Computed values

SevenNet-l3i5 (machine-learned potential) predicts that YFe2 (P63/mmc) (remark: without LO-TO splitting) has a highest Γ-point phonon frequency of 225 cm^-1.
r²SCAN predicts that Ga3AlN4 (C2/m) (remark: doubtful) has an electron effective mass m* of 0.29 m₀.